DFT results

AgCuNiSn(101̄0) slab (R3̄m, #166), 6.3 Å film / PBEsol / DOS near EF (about ±0.2 eV): 0.540 states/eV per atom
Ba₂Ag₃Se₂S₂(100) slab (I4/mmm, #139), 9.5 Å film / BEEF-vdW / DOS near EF (about ±0.2 eV): 0.281 states/eV per atom